Computed values

## OH-terminated amorphous SiO<sub>2</sub> (4.1 OH nm⁻²), reaction [C6H5O3P]H* + MoO2Cl2 → [C6H5O3P]MoO2Cl* + HCl at a full inhibitor layer of phenylphosphonic acid (bound by PhPO3H2 + OH* → PC6H6O3* + H2O; 3.4 per nm²), less one molecule per cell,, 1.45 nm² supercell
optB88-vdW//r2SCAN+rVV10 results
remark: not checked against measurements; one patch of a glass that a learned potential made; the slab has a lower form
transition-state energy (relative to the separated reactants): -0.50 eV
activation barrier (from the adsorbed state): 0.92 eV

## TiN(100) (clean surface), reaction RuO4 → RuO3* + O* at a full inhibitor layer of butyltrihydroxysilane (bound by Si(nBu)(OH)3 → SiC4H11O3* + ½ H2; 5.6 per nm²), 1.78 nm² supercell
rev-vdW-DF2//r2SCAN+rVV10 results
remark: not checked against measurements; from a constrained structure, not a true saddle
transition-state energy (relative to the separated reactants): 3.21 eV
activation barrier (from the adsorbed state): 3.70 eV
shift of the transition-state energy by the inhibitor (inhibited less uninhibited surface, each at its best site): 8.83 eV

## hydroxylated wurtzite ZnO(0001), with 5.6 bridging OH per nm², reaction HfCp(NMe2)3 → Hf(C5H5)(NMe2)2* + NMe2* (HfCp(NMe2)3 = (cyclopentadienyl)tris(dimethylamido)hafnium), 1.08 nm² cell
optB88-vdW//r2SCAN+rVV10 results
remark: r2SCAN+rVV10 missed its lab check on barriers; the polar slab has an unscreened field; the saddle may be that of another motion
transition-state energy (relative to the separated reactants): -1.54 eV

## OH-terminated amorphous HfO<sub>2</sub> (6.7 OH nm⁻²), reaction O-H* + Hf(NO3)4 → O-Hf(NO3)3* + HNO3 at a full inhibitor layer of acetic acid (bound by AcOH + OH* → C2H3O2* + H2O; 6.7 per nm²), less one molecule per cell,, 1.19 nm² supercell
rev-vdW-DF2//r2SCAN+rVV10 results
remark: not checked against measurements; a surface atom is drawn up, over an unknown barrier; from a constrained structure, not a true saddle; one patch of a glass that a learned potential made
transition-state energy (relative to the separated reactants): -0.14 eV
activation barrier (from the adsorbed state): 1.22 eV
shift of the transition-state energy by the inhibitor (inhibited less uninhibited surface, each at its best site): 1.00 eV

## OH-terminated a-MoO<sub>3</sub> (4.1 OH/nm²) as a model for molybdenum native oxide, reaction O-H* + HfCl4 → O-HfCl3* + HCl at a full inhibitor layer of bis(dimethylamino)dimethylsilane (bound by SiMe2(NMe2)2 + H* → SiC4H12N* + C2H7N; 2.0 per nm²), 1.46 nm² supercell
optB88-vdW//r2SCAN+rVV10 results
remark: not checked against measurements; from a constrained structure, not a true saddle; one patch of a glass that a learned potential made; the products lie above the transition state; the top may be a constrained point on the way into the layer
transition-state energy (relative to the separated reactants): -0.86 eV
shift of the transition-state energy by the inhibitor (inhibited less uninhibited surface, each at its best site): -0.20 eV

## amorphous Si<sub>3</sub>N<sub>4</sub> with 4.3×10¹⁴ cm⁻² NH<sub>2</sub> and 4.3×10¹⁴ cm⁻² NH, reaction N-[C6H12BO2]* + Hf(NMe2)4 → N-Hf(NMe2)3* + [C6H12BO2]NMe2 (Hf(NMe2)4 = tetrakis(dimethylamido)hafnium) at a full inhibitor layer of pinacolborane (bound by HBpin + H* → BC6H12O2* + H2; 1.7 per nm²), less one molecule per cell,, 1.16 nm² supercell
ωB97M-V//r2SCAN+rVV10 results
remark: not checked against measurements; its edge-sharing tetrahedra may be unusually reactive; one patch of a glass that a learned potential made; the slab has a lower form
transition-state energy (relative to the separated reactants): 0.82 eV
reaction energy (from the separated reactants to the adsorbed products): 0.05 eV
reaction energy (from the separated reactants to the separated products): -0.65 eV

## bare Ru(0001), reaction [C9H15N2]* + Ru(EtCp)2 → EtCp* + [C9H15N2]Ru(EtCp)* (Ru(EtCp)2 = bis(ethylcyclopentadienyl)ruthenium) at a full inhibitor layer of 1,3-diisopropylimidazol-2-ylidene (bound by IiPr → C9H15N2* + ½ H2; 1.9 per nm²), 1.57 nm² cell
r2SCAN+rVV10 results
remark: not checked against measurements; from a constrained structure, not a true saddle
transition-state energy (relative to the separated reactants): 5.84 eV
activation barrier (from the adsorbed state): 6.51 eV

## clean Cu(111), reaction Ru(tmm)(CO)3 → Ru(tmm)(CO)2* + CO* (Ru(tmm)(CO)3 = tricarbonyl(trimethylenemethane)ruthenium) at a full inhibitor layer of 1-hexene (bound by BuCHCH2 → C6H11* + ½ H2; 2.7 per nm²), less one molecule per cell,, 1.48 nm² supercell
optB88-vdW//r2SCAN+rVV10 results
remark: not checked against measurements; an unconfirmed saddle; the inhibitors move aside, over an unknown barrier
transition-state energy (relative to the separated reactants): -0.12 eV
activation barrier (from the adsorbed state): 0.42 eV
shift of the transition-state energy by the inhibitor (inhibited less uninhibited surface, each at its best site): -0.08 eV